Task: estimate the DFT (r2SCAN) result for Ag substituting for Si in GeSiO4 (C2221) (1 in 4).
Answer: net spin magnetic moment per cell 1 μB and largest on-site spin moment 0.210 μB

Task: estimate the WC result for a neutral In-site vacancy in CuPt-type InGaAs$_2$ (28-atom cell) (remark: doubtful: the moment doesn't fit the electron count, so bands are partly filled on this k-mesh).
Answer: net spin magnetic moment per cell 0.770 μB and largest on-site spin moment 0.174 μB